Calculated properties

At the DFT (r2SCAN) level, B17 Hf10 Pt3 (space group Cmcm, orthorhombic) shows a magnetic moment per atom of 0.00 Bohr magnetons per atom.